Calculations on trigonal Mg3Cd3Se2Te4 [P3m1] with PBEsol+D3(BJ) (remark: doubtful) yield an average ε∞ of 6.861 and a zero-frequency electronic refractive index (directional average) of 2.619.

With GGA-PBEsol, we obtain for hexagonal YCO3F [P-62m] an average ε∞ of 3.317, a zero-frequency electronic refractive index (directional average) of 1.821 and a birefringence (ne − no) of 0.124.

Calculations on rhombohedral Ba3LaY3O9 [R3] with GGA-PBEsol yield an average ε∞ of 4.290, a zero-frequency electronic refractive index (directional average) of 2.071 and a birefringence (ne − no) of 0.015.

Calculations on orthorhombic K2PdSe2 [Immm] with r2SCAN meta-GGA yield an average ε∞ of 5.876 and a zero-frequency electronic refractive index (directional average) of 2.424.

With BLYP, we obtain for trigonal RbLiSnCl6 [P312] (under 3 GPa) an average ε∞ of 2.911, a zero-frequency electronic refractive index (directional average) of 1.706 and a birefringence (ne − no) of -0.065.

With GGA-PBEsol, we obtain for rhombohedral Rb2CdSnBr6 [R3] an average ε∞ of 4.632 and a zero-frequency electronic refractive index (directional average) of 2.152.

With AM05, we obtain for monoclinic SnSi4O9 [C2] an average ε∞ of 3.465 and a zero-frequency electronic refractive index (directional average) of 1.861.

With GGA-PBEsol, we obtain for monoclinic BiInS3 [P21/m] an average ε∞ of 10.17 and a zero-frequency electronic refractive index (directional average) of 3.189.

Calculations on monoclinic LaBiO2S [P21/m] with r2SCAN+D4 yield an average ε∞ of 5.923 and a zero-frequency electronic refractive index (directional average) of 2.434.

With GGA-PBEsol, we obtain for monoclinic Cd3Al3SbAs2Se3 [Cm] (remark: doubtful) an average ε∞ of 9.109 and a zero-frequency electronic refractive index (directional average) of 3.018.

Calculations on rhombohedral Ga3Al4P3As4 [R3m] with GGA-PBEsol (remark: doubtful) yield an average ε∞ of 10.32, an orientation-averaged phonon thermal conductivity at 300 K of 27.25 W/mK, an in-plane (⊥ c) lattice thermal conductivity at 300 K of 31.57 W/mK, a c-axis κ_lat at 300 K of 18.61 W/mK, a κl,avg (300 K, no isotope scattering) of 27.62 W/mK and a zero-frequency electronic refractive index (directional average) of 3.213.

With GAM, we obtain for monoclinic ordered Cs0.75Rb0.25O [C2] an average ε∞ of 3.134 and a zero-frequency electronic refractive index (directional average) of 1.770.

Calculations on triclinic CaMg3As2N6 [P1] with GGA-PBEsol yield an average ε∞ of 4.937 and a zero-frequency electronic refractive index (directional average) of 2.222.

With GGA-PBEsol, we obtain for monoclinic Fr2Au6SeS3 [Cm] an average ε∞ of 6.113 and a zero-frequency electronic refractive index (directional average) of 2.473.

With r2SCAN meta-GGA, we obtain for trigonal Ba2CaSrTaNbO9 [P3m1] an average ε∞ of 4.065, a zero-frequency electronic refractive index (directional average) of 2.016 and a birefringence (ne − no) of -0.071.

With GGA-PBEsol, we obtain for rhombohedral Cs3KH4S4 [R3m] an average ε∞ of 2.971, a zero-frequency electronic refractive index (directional average) of 1.724 and a birefringence (ne − no) of -0.091.

With SOGGA11, we obtain for tetragonal LiVN2 [I-42d] an average ε∞ of 9.264, a zero-frequency electronic refractive index (directional average) of 3.044 and a birefringence (ne − no) of 0.415.

With r2SCAN+D4, we obtain for monoclinic CaMgPO4F [C2/c] (shear strain of +1.12% between the [100] and [010] directions) an average ε∞ of 2.623 and a zero-frequency electronic refractive index (directional average) of 1.619. As measured, unstrained CaMgPO4F (isokite, C2/c) has a refractive index of 1.594 (at 589 nm, monoclinic).

With r2SCAN meta-GGA, we obtain for orthorhombic NaCd2GaSe2S2 [Fmm2] an average ε∞ of 5.257 and a zero-frequency electronic refractive index (directional average) of 2.293.

With r2SCAN meta-GGA, we obtain for anti-K2NiF4-type Ca4Bi2O (remark: doubtful: two programs disagree under PBEsol) an average ε∞ of 8.684 and a zero-frequency electronic refractive index (directional average) of 2.947.

With GGA-PBEsol, we obtain for Rh2SbAsSe2 [P21] (remark: doubtful) an average ε∞ of 22.43 and a zero-frequency electronic refractive index (directional average) of 4.736.

Calculations on rhombohedral RbSnP [R3m] with GGA-PBEsol (remark: doubtful) yield an average ε∞ of 9.321 and a zero-frequency electronic refractive index (directional average) of 3.053.

With r2SCAN meta-GGA, we obtain for tetragonal Cs4TlI5 [I4] an average ε∞ of 2.941, a zero-frequency electronic refractive index (directional average) of 1.715 and a birefringence (ne − no) of -0.009.

With r2SCAN+D3(BJ), we obtain for tetragonal Hf2SiGeO8 [I-4m2] an average ε∞ of 3.833, a zero-frequency electronic refractive index (directional average) of 1.958 and a birefringence (ne − no) of 0.076.

Calculations on monoclinic K3NaSe4O10 [Pm] (with the lattice vectors of K3NaS4O10) with SG4 yield an average ε∞ of 3.149 and a zero-frequency electronic refractive index (directional average) of 1.774.

With GGA-PBEsol, we obtain for Cs3KLi2P2 [Pm] (remark: doubtful) an average ε∞ of 6.476 and a zero-frequency electronic refractive index (directional average) of 2.545.

With GGA-PBEsol, we obtain for LiNbO3-type ZnSnO3 (+1.5% strain applied along the [0001] axis) (remark: doubtful) an average ε∞ of 4.980 and a zero-frequency electronic refractive index (directional average) of 2.232.

With GGA-PBEsol, we obtain for Ga6N5As [P31m] (remark: doubtful) an average ε∞ of 7.578 and a zero-frequency electronic refractive index (directional average) of 2.753.

Calculations on monoclinic Bi2TaNbO8 [P2] with r2SCAN+D3(BJ) yield an average ε∞ of 6.011 and a zero-frequency electronic refractive index (directional average) of 2.452.

With GGA-PBEsol, we obtain for monoclinic Cs4AuBr2Cl [P2/m] an average ε∞ of 2.904 and a zero-frequency electronic refractive index (directional average) of 1.704.

With GGA-PBEsol, we obtain for triclinic Rb2LuGaBr5Cl [P1] an average ε∞ of 3.619 and a zero-frequency electronic refractive index (directional average) of 1.902.

Calculations on trigonal MgCd3S3Se [P3m1] (ε_biax = -1.2% in the (0001) plane) with r2SCAN+D4 yield an average ε∞ of 5.147 and a zero-frequency electronic refractive index (directional average) of 2.269.